First-principles data

RPBE//rev-vdW-DF2 run on dissociation of adsorbed H₂O₂ into 2 adsorbed OH on Rh(111) at a Cp precoverage of 1.9 nm⁻², periodic surface cell of 1.57 square nanometres (remark: not checked against measurements) finished: reaction energy (each species adsorbed separately) = -2.43 eV
r²SCAN+rVV10//rev-vdW-DF2 run on surface reaction AlCl₂(ads) + NiCl₂(ads) → AlCl₃(ads) + NiCl(ads) on Al-terminated NiAl(100) (remark: this method puts whole depositions too far uphill) finished: reaction energy (each species adsorbed separately) = -0.09 eV